First-principles data

titanium molybdenum selenide (TiMoSe$_{4}$) (space group P-6m2) by DFT (LDA) => volume 20.1 Å³ per atom